First-principles data

| crystal | symmetry | functional | EFG Vzz (Na) [×10²¹ V/m²] | EFG asymmetry parameter η at the Na site | magnitude of the Na quadrupole coupling constant [MHz] | highest NQR transition frequency for Na [MHz] | EFG Vzz (Cu) [×10²¹ V/m²] | EFG asymmetry parameter η at the Cu site |
|---|---|---|---|---|---|---|---|---|
| NaCuCrCl₆ | C2, monoclinic | r2SCAN+U | -0.28 | 0.25 | 0.711 | 0.359 | -19.4 | 0.02 |